Simulation summary

LiCaBi (space group Pnma) was studied in DFT-HSE06, where its magnetic moment equals 0.0 μB per atom. Gd2CoGe2 (space group C2/m) was studied in DFT-r2SCAN, where its volume per atom equals 20 Å^3/atom.